Calculated properties

Crystal, Theory, Remark, V_th shift [V], Extra thickness [angstrom], Formation energy per cation from the crystalline oxide [eV]
"amorphous SiO₂/largely crystalline HfO₂ stack with an Dy–Ra oxide layer (50% Dy, 50% Ra) at a total cation areal density of 3.6×10¹⁴ cm⁻²", r²SCAN, a learned potential made the glass; this method failed its lab check, -0.518, 1.606, -0.859